Simulation summary

rev-vdW-DF2//r2SCAN+rVV10 run on otherwise clean Ge(001)-2×1, reaction SnH2* → Sn* + H2(g) (elimination from an adsorbed fragment; the group's H leaves with one of its own H atoms) bridging the two atoms of one dimer (Ge and Ge), 2.56 nm² cell (remark: not checked against measurements; the surface rearranged as it relaxed) finished: reaction barrier referenced to the starting point of the path = 0.74 eV, activation energy of the reverse reaction starting from the adsorbed products = 0.88 eV
rev-vdW-DF2//r2SCAN+rVV10 run on α-cristobalite SiO2(101) with 4.9 single silanols per nm², reaction In-O-H* + TiCl4 → In-O-TiCl3* + HCl (next cycle's ligand exchange; following O-H* + InMe3 → O-InMe2* + CH4 and then O-InMe2* + H2O → O-InMe(OH)* + CH4 and then O-InMe(OH)* + H2O → O-In(OH)2* + CH4; the grafted In is bonded to one O and one OH of the surface), 1.63 nm² cell (remark: r2SCAN+rVV10 missed its lab check on barriers; a lower path may exist; other bonds change too; the starting surface has a lower form) finished: ΔE‡ relative to the adsorbed reactants = 0.96 eV, saddle-point energy relative to the reactant asymptote = -0.36 eV, E_a,rev (from adsorbed products) = 0.31 eV